Calculated properties

According to r2SCAN+rVV10, orthorhombic tantalum tungsten selenide TaW₃Se₈ (space group #44) (uniaxial strain ∥ [100]: +0.5%) has a density of states within about 0.4 eV of the Fermi level of 0.253 states/eV per atom.